DFT results

intermediate of the gas-phase abstraction MoO2I2 + SiH3 → MoO2I + SiH3I, doublet, with both the old and the new bonds, off the path by ωB97X-D3(BJ) => entropy relative to the separated reactants at 298 K and 1 bar -140.2 J/(mol K), Hirshfeld charge of the first reactant fragment -0.16 e, sum of atomic spin populations over the first reactant 0.97
VOCl₃···N₂H₄ reactant complex on the gas-phase addition pathway to V(NH₂NH)(OH)Cl₃, spin-zero state by ωB97X-D3(BJ) => entropy relative to the separated reactants at 298 K and 1 bar -158.5 J/(mol K), Hirshfeld charge of the first reactant fragment -0.29 e
product complex of the gas-phase reaction Al(CH3CH(CH3)O)(CH3)2 + Si(OCH3)(OSiH3)3 → Al(CH3CH(CH3)O)(CH3O)(CH3) + Si(CH3)(OSiH3)3, singlet; second reactant: a molecular model of a methoxy group; surface modeled: silica by ωB97X-D3(BJ) => entropy relative to the separated reactants at 298 K and 1 bar -260.2 J/(mol K), additional inter-reactant Al–O bond distance 1.87 Å, order of the additional aluminum-oxygen bond between the two reacting species from Mayer analysis 0.60, additional inter-reactant O–Si bond distance 1.93 Å, order of the additional oxygen-silicon bond between the two reacting species from Mayer analysis 0.56, Hirshfeld charge of the first reactant fragment 0.28 e
pre-reaction complex of the gas-phase protolysis Ga(CH₃)₃ + HCOOH → Ga(HCOO)(CH₃)₂ + CH₄, spin-zero state by ωB97X-D3(BJ) => entropy relative to the separated reactants at 298 K and 1 bar -157.8 J/(mol K), Hirshfeld charge of the first reactant fragment -0.16 e
the reactant complex of the gas-phase ligand exchange MoCl5 + SiH3N(CH3)2 → Mo(N(CH3)2)Cl4 + SiH3Cl, doublet by ωB97X-D3(BJ) => entropy relative to the separated reactants at 298 K and 1 bar -205.1 J/(mol K), Hirshfeld charge of the first reactant fragment -0.12 e, sum of atomic spin populations over the first reactant 0.99
reaction intermediate of Mo(CO)₅ + HI → MoHI(CO)₅ (oxidative addition, gas phase), total spin 0, having both the existing and the new bonds by ωB97X-D3(BJ) => entropy relative to the separated reactants at 298 K and 1 bar -130.8 J/(mol K), Hirshfeld charge of the first reactant fragment 0.04 e
reactant-complex minimum on the gas-phase potential energy surface for HfI₄ + cyclo[OSiH₂OSiH₂] → Hf(OSiH₂OSiH₂I)I₃, singlet; second reactant: a molecular model of a siloxane ring of two Si; surface modeled: silica by ωB97X-D3(BJ) => entropy relative to the separated reactants at 298 K and 1 bar -154.2 J/(mol K), additional inter-reactant I–Si bond distance 3.36 Å, order of the additional iodine-silicon bond between the two reacting species from Mayer analysis 0.14, Hirshfeld charge of the first reactant fragment -0.06 e
the product complex of the gas-phase protolysis Ir(EtCp)(chd) + N2H4 → Ir(NH2NH)(chd) + EtCpH, singlet; EtCpH: 1-ethylcyclopentadiene, chd: 1,3-cyclohexadiene by ωB97X-D3(BJ) => entropy relative to the separated reactants at 298 K and 1 bar -185.3 J/(mol K), Hirshfeld charge of the first reactant fragment -0.05 e